Crystal, System, Method, Remark, Average ICOHP of the H-N bonds for added H coordinated to 1 N [eV], Mean hydrogen–nitrogen bond order (ICOBI) for added hydrogen bound to 1 N
(0001) face of β-Si3N4 (6.0 OH + 6.0 NH per nm²) after adsorption of 5.3 HF per nm², 1.50 nm² cell, r2SCAN+rVV10, "a rebuilt layer, which a real surface needn't reach; from a provisional projection; the starting surface has a lower form", -8.99, 0.85